Crystal  Symmetry  Case  Method  Remark  Result
SnSiGe2  R3m  (11-20) surface, 6.3 Å film, hydrogen-capped  DFT (LDA)  -  electron affinity 3.65 eV
Ag3Zn  Pm-3m  (111) facet, 9.2 Å thick  revPBE  -  work function 4.42 eV
ordered Sn0.125Ge0.125Si0.75C  Cm  -  PBE+D3  doubtful: it includes the strain energy of another functional's geometry  energy of mixing from SnSi3C4 and GeSi3C4 in the R3m structure 1.262 meV/atom
YSc4N5  C2/m  (100) facet, 14.1 Å thick  DFT-PBE  -  electron affinity 3.50 eV